First-principles data

AlI3/Al-terminated Al3Ti(110) with an I precoverage of 6.4 nm⁻², in-plane cell area 1.4 nm² by rev-vdW-DF2 (remark: the layer rearranges into a higher form than its reference, and a lower one may exist; an adsorbed state may be short-lived; it may split as it lands; the layer has a lower arrangement that the search missed) → shortest interfacial Al–Ti bond, adsorbate Al to surface Ti 2.86 Å, shortest bond from adsorbate Al to surface Al 2.95 Å, shortest interfacial I–Al bond, adsorbate I to surface Al 2.75 Å, d_max(Al-I) within the adsorbate 2.79 Å